First-principles data

Formula, Symmetry, Theory, Result
Ag2CdGeSe3Te, Cm, MACE-MPA-0+D3(BJ) (machine-learned potential), cell volume per atom 27.4 Å³/atom
V₂Ca₃O₇, "I4/mmm, no. 139", vdW-DF-cx, average DOS within approximately ±0.4 eV of the Fermi level 0.286 states/eV per atom